Computed values

According to rev-vdW-DF2, the reaction Cu(hfac)(cod)* → Cu(hfac)* + cod* on Al/Cu-terminated θ-CuAl2(101) (cod: 1,5-cyclooctadiene, hfac: hexafluoroacetylacetonate) (remark: it probably has a faster way to split) has a Cu-C distance in the transition state (breaking bond) of 2.64 Å, a magnitude of the transition state's imaginary frequency (rigid slab) of 40 cm-1, a net Bader charge on the adsorbate in the transition state of -1.69 e and a zero-point correction to the forward barrier of -0.03 eV.